Simulation summary

compound; symmetry; method; volume [Å³/atom]
Fe₂Co₅PtNi₄; #2; DFT-PBEsol; 11
Y₄N₂S₂Se; #12; DFT-PBEsol; 21
Sc2S2BrI; Pmm2; rVV10; 28
CrNi₃S₄; #215; DFT-r2SCAN; 17